{"compound": "a-InGaZnO4", "system": "Ga atom (bonded to 4 O; 3.61 Å from the defect) at an O vacancy (charge 0; the missing O was bonded to 1 In, 1 Ga and 1 Zn; nearest metals In at 1.6 Å, Ga at 1.7 Å, Zn at 2.2 Å, Zn at 3.0 Å and Ga at 3.6 Å)", "method": "r2SCAN", "remark": "not checked against measurements; a learned potential made the glass; with the core hole its sign may differ", "Ga 1s binding energy shift in the initial-state approximation, relative to the Ga mean in the pristine film [eV]": -0.41, "initial-state Ga 1s core-level binding energy shift relative to the same atom in the defect-free structure [eV]": 0.06}